| Crystal | Symmetry | Method | K0 [GPa] |
|---|---|---|---|
| cubic CsHgCl3 | Pm-3m | MACE-MPA-0 (machine-learned potential) | 30 |
| La3RuGa2Zn3 | P-62m | PBEsol | 63 |